r²SCAN run on tantalum at the coincidence-lattice interface of copper (111) with the nitrogen-terminated (0001) face of WC-type TaN, minimum-energy site, areal solute density 1/0.66 nm⁻², commensurate 4:3 surface cells, θ = 30°, ε(TaN) = -0.6%, -0.6% (remark: an idealized interface, with no sites tried inside the TaN; the two sides sheared, so it depends on the coverage) finished: minimum Ta-N distance from the solute = 1.99 angstrom, minimum Ta-Cu distance from the solute = 2.58 angstrom, Bader charge on the Ta solute atom = 1.93 e, magnetic moment of the Ta solute (Hirshfeld) = 0.00 μ_B, V_Vor(Ta solute) = 11.1 Å³